Crystal & Space group & System & Method & Remark & Result \\
\hline
Cu2PdSn & P21/m, #11 & - & GGA-PBEsol & - & volume per atom 14.5 Å³/atom \\
GaAlNP & P3m1, #156 & Sn-on-Al substitution (3-fold site), 1 out of 8 & GGA-PBEsol & - & a-axis lattice constant 3.541 Å; unit-cell edge length c 11.50 Å; average bond length at the dopant site (3 nearest neighbors) 2.290 Å; volume change per atom 2.771 % \\
Na4Pd3AuPb4 & C222, #21 & - & GGA-PBEsol & - & D_calc 8.890 g/cm³; mean NN distance 2.879 Å; a-axis lattice constant 9.221 Å; b lattice parameter 10.33 Å; unit-cell edge length c 5.637 Å; mean interatomic distance between gold and its 10 nearest neighbouring atoms 2.945 Å \\
NaS2 & I-42d & neutral S vacancy (2-fold site), 24-atom cell, Na-rich & PBEsol+D3(BJ) & doubtful: it includes the strain energy of another functional's geometry & E_form -0.12 eV \\